DFT results

rhombohedral Bi (space group R-3m), (0001) surface, 15.3 Å film by GGA-PBE (remark: doubtful: it includes the strain energy of another functional's geometry) -> surface energy 0.14 J m-2; vs experiment: Bi (phase not stated): mean surface energy 0.55 J/m² (523 K)
(10-11)-oriented Na3As-type Na3Sb surface, 8.3 Å film by revPBE (remark: doubtful: it includes the strain energy of another functional's geometry) -> surface energy 0.28 J m-2
(110)-oriented AlGaN3Sc surface (space group I4mm), 4.3 Å film by GGA-PBEsol -> surface energy 1.08 J m-2
(110)-oriented InN2Sc surface (space group P4/mmm), 4.6 Å film by r²SCAN+SOC (remark: doubtful: it includes the strain energy of another functional's geometry) -> surface energy 1.12 J m-2
(001)-oriented ClNaO3 surface (space group P21/m), 18.7 Å film by GGA-PBEsol -> surface energy 0.10 J m-2
(10-10)-oriented delafossite CuInO2 surface, 4.8 Å film by GGA-PBEsol -> surface energy 1.46 J m-2
(110)-oriented bcc Mo surface, 17.9 Å film by revPBE (remark: doubtful: it includes the strain energy of another functional's geometry) -> surface energy 2.77 J m-2; vs experiment: Mo (bcc, Im-3m): mean surface energy 2.2 J/m²
(010)-oriented PdPtSi2 surface (space group Pmc21), 18.2 Å film by GGA-PBE -> surface energy 1.91 J m-2
(100)-oriented AlO3Y perovskite surface, 8.0 Å film by MACE-MPA-0 (machine-learned potential) -> surface energy 1.31 J m-2
VWSi4 (space group C2/m), (100) surface, 3.9 Å film by MACE-MPA-0 (machine-learned potential) -> surface energy 2.11 J m-2
(11-20)-oriented C2GaNb surface (space group P-3m1), 8.8 Å film by GGA-PBE (remark: doubtful: it includes the strain energy of another functional's geometry) -> surface energy 1.72 J m-2
TiMoPt2Ni2 (space group Cm), (010) surface, 4.1 Å film by r2SCAN meta-GGA (remark: doubtful: it includes the strain energy of another functional's geometry) -> surface energy 2.47 J m-2
(11-20)-oriented Ba2CaF6 surface (space group P-3m1), 6.3 Å film by GGA-PBEsol -> surface energy 0.43 J m-2
(111)-oriented body-centered cubic W surface, 5.5 Å film by revPBE (remark: doubtful: it includes the strain energy of another functional's geometry) -> surface energy 3.44 J m-2; vs experiment: W (Im-3m): mean surface energy 2.9 J/m² (crystal-vapour)
Sc3In2N5 (space group C2/m), (100) surface, 13.8 Å film by GGA-PBEsol -> surface energy 2.46 J m-2
(100)-oriented β-Ga2O3 surface (space group C2/m), 12.1 Å film by GGA-PBE -> surface energy 0.47 J m-2
(100)-oriented CdSi3Sr surface (space group I4mm), 9.3 Å film by PET-MAD-S 1.6 (machine-learned potential) -> surface energy 0.49 J m-2
TaNbAsP (space group Imm2), (010) surface, 8.5 Å film by GGA-PBE (remark: doubtful: it includes the strain energy of another functional's geometry) -> surface energy 2.57 J m-2
(001)-oriented rock-salt NSc surface, 6.8 Å film by PET-MAD-S 1.6+D3(BJ) (machine-learned potential) -> surface energy 1.82 J m-2
orthorhombic TiNiSi (space group Pnma), (001) surface, 10.4 Å film by GGA-PBEsol -> surface energy 2.93 J m-2
(11-20)-oriented Ge3Pb surface (space group P3m1), 10.5 Å film by GGA-PBEsol -> surface energy 0.61 J m-2
(100)-oriented CuMgSe2 surface (space group Pmn21), 8.0 Å film by PET-MAD-S 1.6 (machine-learned potential) -> surface energy 0.42 J m-2
(010)-oriented AlInN2 surface (space group Pna21), 6.6 Å film by PET-MAD-S 1.6 (machine-learned potential) -> surface energy 1.88 J m-2
(11-20)-oriented AlBN2 surface (space group P3m1), 8.6 Å film by optB86b-vdW (remark: doubtful: it includes the strain energy of another functional's geometry) -> surface energy 1.25 J m-2